Al5Mo in R-3c, interstitial N next to a vacancy of Al, vacancy on the 18e Al site / RPBE (remark: not checked against measurements; probably only metastable against splitting into two defects) / formation energy relative to the most stable N site in the extreme Al-rich limit, where a native defect has zero formation energy 1.30 eV / formation energy relative to the most stable N site in the extreme Mo-rich limit, where a native defect has zero formation energy 0.81 eV / defect formation energy relative to the lowest-energy N site, with chemical potentials halfway between their extremes 1.05 eV
a single In adatom at a B step (with a triangular microfacet) of Al(111) / transition-state theory on PBEsol with r2SCAN+rVV10's prefactor (remark: the same calculation in r2SCAN+rVV10 missed its lab check on barriers) / periphery-diffusion hopping rate per path along the foot of the step at 25 °C 2.4e+07 s⁻¹ / periphery-diffusion hopping rate per path along the foot of the step at 100 °C 2.2e+08 s⁻¹ / periphery-diffusion hopping rate per path along the foot of the step at 250 °C 2.8e+09 s⁻¹ / periphery-diffusion hopping rate per path along the foot of the step at 400 °C 1.2e+10 s⁻¹
amorphous GeS2, reaction Ge-S + H2 → Ge-H + H-S of one molecule with one Ge-S bond, at one 2.14 Å bond picked for a low product, with the attacked Ge bonded to 3 S, and the leaving S to 2 Ge at an angle of 104° to the bond, at the transition state / r2SCAN+rVV10 (remark: a learned potential made the glass; the attacked bond doesn't fully break) / net atomic charge on the attacked Ge (Bader) 1.38 e / QTAIM charge of the leaving S atom -0.64 e / Bader charge of the molecule's attacking hydrogen -0.24 e / Bader charge q(H) of the transferred atom 0.23 e
amorphous InGaZnO4 cooled from the melt at 3 K/ps, O atom (bonded to 1 In and 2 Ga; 2.65 Å from the defect) at interstitial H (charge -1; as H on metal; nearest metals Zn at 1.6 Å, Ga at 1.7 Å, Zn at 3.0 Å, Ga at 3.2 Å and In at 3.3 Å) / r²SCAN (remark: such values missed their lab check; a learned potential made the glass; usually not the lowest form at this charge) / ¹⁷O quadrupole coupling C_Q (eQV_zz/h) 4.20 MHz / quadrupolar asymmetry parameter ηQ 0.66
α-cristobalite SiO2(101) with 4.9 single silanols per nm², band of the bend of OH bonded to Si (one mode per cell) at the reacting site after the step O-SiMe3* + InMe3 → O-InMe2* + SiMe4 (earlier: SiMe3(NMe2) binds at O-H and loses NMe2 as HNMe2), 1.6 nm² cell / GGA-PBEsol (remark: such values missed their lab check in r2SCAN+rVV10; another conformer than in r2SCAN+rVV10; the product may have lower forms) / vibrational frequency in the harmonic approximation 1099 1/cm
polar orthorhombic (Pca21) Hf0.25Zr0.75O2 with Ti on 3.12% of the cation sites, stress-free, one quasi-random Zr24Hf7TiO64 cell / GGA-PBEsol (remark: not checked against measurements) / Hill average of the bulk modulus, KH 201 GPa / Hill shear modulus, GH 104 GPa
rutile F2Mg in P4_2/mnm, chromium at an interstitial site / DD-RSH-CAM (remark: this charge state isn't settled) / minimum Cr–F interatomic distance in charge state -2 2.18 Å
HCl adsorbed on Ni-terminated δ-Ni2Si(100) (axes b < a < c) precovered with 5.7 Cl per nm², 1.05 nm² cell / RPBE//rev-vdW-DF2 (remark: the same calculation in rev-vdW-DF2 missed its lab check on clean surfaces; an adsorbed state may be short-lived) / adsorption energy, with more negative values meaning stronger binding -0.25 eV
normal As-As bond close to the interface between Al2O3 and the As-terminated GaAs(001) surface, 1.5 Å into the GaAs from interface 2, the lower As-terminated (001) face of GaAs against Al2O3, total charge 0, reaction: among the atoms of As-As + H2, a step that breaks As-As, As-H, As-H, O-Al and Al-H and forms As-H, As-H and As-H / RPBE (remark: one path at one site in one model; not checked against measurements) / formation energy of the initial state from the neutral site and gas-phase H2 0.61 eV / final-state energy relative to the isolated neutral site and gas-phase H2 0.35 eV
reaction Rh(MeCp)(chd)* → Rh(cyclo[CH2CHCHCHCHCH])(MeCp)* + H* on Rh(211) precovered with 1.7 (MeCp) per nm², 1.78 nm² cell, chd: 1,3-cyclohexadiene / harmonic transition-state theory on r2SCAN+rVV10//rev-vdW-DF2 (remark: the same calculation in rev-vdW-DF2 missed its lab check on clean surfaces' barriers; the layer has a lower arrangement that the search missed; the barrier may be too high, as the path starts above the reactants' lowest state; the saddle has no imaginary mode on a rigid slab; DFT didn't follow the whole path; the slab's lower magnetic state isn't used; may be too fast, as any rise to the separated fragments isn't counted) / log10 of the reactive sticking coefficient at 300 °C, neglecting site blocking by the layer 0.0
amorphous La2Hf2O7, reaction Hf-O + H2O → Hf-OH + H-O of one molecule with one Hf-O bond, lowest found in a search over such bonds / rev-vdW-DF2 on r2SCAN+rVV10 geometries (remark: the same calculation in r2SCAN+rVV10 missed its lab check on reaction energies; a learned potential made the glass; the search is unsure in glasses with a metal; may be too high, as the bonds picked for it gave no value; the attacked bond doesn't fully break; the energy may include a settling of the glass) / energy of the product minus that of the free molecule plus the empty glass -0.39 eV
atomic H adsorbed on Al-terminated θ-CuAl2(001) precovered with 1.1 iPr-amd per nm², 1.83 nm² cell, iPr-amd: N,N'-diisopropylacetamidinate / rev-vdW-DF2 (remark: this method missed its lab check on clean surfaces) / ΔE_form, H2(g) reference -0.19 eV
gaseous SiCl2(NCO), name: dichloro(isocyanato)silicon / G0W0@ωB97X-D3(BJ)//ωB97X-D3(BJ) (remark: not checked against measurements) / electron binding energy of occupied level 13, numbered downward from the highest with degenerate levels taken together 16.7 eV / electron binding energy of occupied level 14, numbered downward from the highest with degenerate levels taken together 17.9 eV / electron binding energy of occupied level 15, numbered downward from the highest with degenerate levels taken together 20.5 eV / electron binding energy of occupied level 16, numbered downward from the highest with degenerate levels taken together 25.6 eV / electron binding energy of occupied level 17, numbered downward from the highest with degenerate levels taken together 26.3 eV / electron binding energy of occupied level 18, numbered downward from the highest with degenerate levels taken together 29.7 eV
adsorbate-free InSb(110), reaction Ga(CH3)3(g) → Ga(CH3)2* + CH3* (dissociative adsorption; Ga(CH3)2 goes to the Sb atom and CH3 to the In atom) at two bonded surface atoms (bare In and bare Sb), 1.80 nm² supercell / r2SCAN+rVV10 / net charge of the reacting Sb atom from Bader analysis of the transition state -0.65 e / net charge of the reacting In atom from Bader analysis of the transition state 0.67 e / net charge of the reacting Ga atom from Bader analysis of the transition state 1.13 e / net charge of the reacting C atom from Bader analysis of the transition state -0.44 e
bixbyite O3Sc2, molybdenum at an interstitial site / G₀W₀@r2SCAN + r2SCAN relaxation energies (remark: a lower state may be missing; less sure for a partly filled d or f shell; an unsure finite-size correction; the host's gap may be too narrow; not converged with the cell's size; not checked against measurements) / (6+/5+) CTL above the VBM 0.96 eV
perovskite cell of 8 BaZrO3 units with co-substitution of 1 Zr by Zn and 2 Ba by La, most stable configuration found, fully relaxed, P1 symmetry, pseudocubic a ≤ b ≤ c, clamped single-domain values at 0 K / LDA (remark: the same calculation in r2SCAN+rVV10 missed its lab check; the cell is polar, so this may be a frozen ferroelectric's response) / average static dielectric constant 40.4 / static relative permittivity along the a axis 37.2 / static εr along b 44.2 / static dielectric constant along c 39.8